First-principles data

Formula & Space group & Case & Functional & Remark & Result \\
\hline
alpha-Al2O3 & R-3c & Ca on Al's site next to interstitial H, charge +1, spin 1/2, about C1 symmetry, nucleus: O with 4 Al at 1.86 to 1.99 Å, 2.58 Å from the atom with the most spin & r²SCAN on HSE06 geometries & - & quadrupole coupling eQVzz/h of ¹⁷O 1.87 MHz; net spin on the atom (in its Voronoi cell) 0.040 electrons \\
RuF5 adsorbed on Ru(0001) precovered with 11.8 F per nm² & - & 1.02 nm² cell & r²SCAN+rVV10//rev-vdW-DF2 & the same calculation in rev-vdW-DF2 missed its lab check on clean surfaces; an adsorbed state may be short-lived & adsorption energy (negative if bound) -0.86 eV; change in adsorption energy from the clean surface (positive if weaker) 4.06 eV \\